DFT results

* tetragonal Ni₃Pt₃FePd (space group P4̄m2, No. 115): DFT (PBE) ρ_calc 14.21 g/cm³, nearest-neighbor distance averaged over all atoms 2.601 Å, lattice parameter a 3.784 Å, c 7.537 Å, mean Pd-site bond distance (CN = 12) 2.736 Å
* monoclinic HgPb₅STe₅ (space group Cm, No. 8): DFT (PBEsol) ρ_calc 6.937 g/cm³, nearest-neighbor distance averaged over all atoms 2.915 Å, lattice parameter a 16.27 Å, b 4.708 Å, c 11.94 Å, β (conventional cell) 93.04 degrees
* CaIn2 (space group Fd-3m): DFT (r2SCAN) ρ_calc 5.532 g/cm³, nearest-neighbor distance averaged over all atoms 3.235 Å, lattice parameter a 8.652 Å, mean In-site bond distance (CN = 6) 3.059 Å
* cubic InPd (space group Pm3̄m, No. 221): DFT (r2SCAN) ρ_calc 10.48 g/cm³, nearest-neighbor distance averaged over all atoms 2.834 Å, lattice parameter a 3.273 Å, mean In-site bond distance (CN = 8) 2.834 Å [lab value: a = 3.246 Å (CsCl type)]
* rock-salt NaF (space group Fm-3m), +1% biaxial strain in the (001) plane: DFT (r2SCAN) ρ_calc 2.872 g/cm³, nearest-neighbor distance averaged over all atoms 2.278 Å, distance from sodium to the closest atom in its first coordination shell 2.278 Å, maximum distance from Na to its first-shell neighbors 2.309 Å, (001) out-of-plane strain -0.348 % [lab value: unstrained NaF (villiaumite, Fm-3m): density 2.8021 g/cm³ (X-ray)]
* cubic manganese telluride (MnTe) (space group Fm3̄m, No. 225): DFT (PBEsol) (remark: not the ground state) ρ_calc 6.936 g/cm³, nearest-neighbor distance averaged over all atoms 2.796 Å, lattice parameter a 5.591 Å, mean Te-site bond distance (CN = 6) 2.796 Å [lab value: MnTe (hexagonal, P63/mmc): density 6.2 g/cm³]
* monoclinic CoIrSi (space group Pm, No. 6): DFT (PBEsol) ρ_calc 12.91 g/cm³, nearest-neighbor distance averaged over all atoms 2.346 Å, lattice parameter a 5.194 Å, b 3.815 Å, c 7.249 Å, β (conventional cell) 90.08 degrees
* trigonal AlIr₂Si₂ (space group P3̄m1, No. 164): DFT (PBEsol) ρ_calc 10.60 g/cm³, nearest-neighbor distance averaged over all atoms 2.406 Å, lattice parameter a 4.126 Å, c 4.966 Å, mean Ir-site bond distance (CN = 11) 2.637 Å